First-principles data

Task: estimate the DFT-PBEsol result for ScNiGe [P$\bar{6}$2m] (remark: without LO-TO splitting).
Answer: highest optical phonon frequency at Γ 302 1/cm

Task: estimate the DFT (r2SCAN) result for Sc$_2$HfVO [P4/mmm] (remark: not the ground state).
Answer: ΔE$_f$ -1.1 eV/atom

Q: What does evGW0@r²SCAN give for Mg2ZnSn3O6 [Fmm2]?
A: The calculated band gap is 3.1 eV.

Q: What does DFT-PBEsol give for TiPtHg [P4/nmm]?
A: The V/N is 17 Å³/atom.

Task: estimate the PET-OMat-S (machine-learned potential) result for Nb$_5$C$_2$N$_3$ [P$\bar{6}$m2].
Answer: ΔE$_f$ -0.8 eV/atom

Q: What does HISS give for Cd$_2$MgSTe$_2$ [P3m1]?
A: The calculated E$_g$ (direct) is 1.648 eV.

Q: What does SOGGA give for IrGaS [Pmn2$_1$]?
A: The bulk modulus B$_0$ is 160 GPa.

Task: estimate the DFT (r2SCAN) result for Ba$_2$AuSi [R3m].
Answer: in-plane ρ$_0$ × λ (⊥ c) 23.94 10⁻¹⁶ Ω m² and ρ × λ parallel to the c axis 83.56 10⁻¹⁶ Ω m²

Q: What does DFT-PBEsol give for InGa$_5$B$_2$As$_8$ [R3m] (remark: without LO-TO splitting)?
A: The highest optical phonon frequency at Γ is 625 1/cm.

Q: What does PET-OMat-S (machine-learned potential) give for NaAgZnS2 [P3m1]?
A: The V/N is 21 Å³/atom.

Q: What does DFT (r2SCAN) give for CsRb$_2$As [Fm$\bar{3}$m]?
A: The ΔE$_f$ is -0.4 eV/atom.

Task: estimate the DFT-PBEsol result for MgLu$_3$O [Pm$\bar{3}$m].
Answer: ρ 9.344 g/cc, average nearest-neighbor distance ⟨d$_{NN}$⟩ 2.517 Å, cell parameter a 4.648 Å and average distance from the Lu site to its 2 nearest neighbors 2.324 Å

Q: What does DFT-PBEsol give for C$_3$Ge$_2$Si [Imm2] (remark: doubtful: the gap is so narrow that the bands may be inverted)?
A: The electron band mass is 0.34 m0.

Task: estimate the optB86b-vdW result for Ti$_2$Si [I4/mcm].
Answer: average DOS within approximately ±0.2 eV of the Fermi level 0.523 states/eV per atom

Q: What does DFT-PBEsol give for InGa$_5$P$_6$ [P3m1]?
A: The elastic constant C$_{13}$ is 36.54 GPa, the elastic constant C$_{33}$ is 179.5 GPa, the elastic constant C$_{44}$ is 38.19 GPa, the Poisson's ratio (Hill) is 0.254, the estimated Vickers hardness (empirical correlation) is 7.128 GPa and the longitudinal acoustic velocity (polycrystalline average) is 5.779 km s⁻¹.

Task: estimate the N12-SX result for Rb$_2$ZnBr$_4$ [I4/mmm].
Answer: calculated band gap 3.5 eV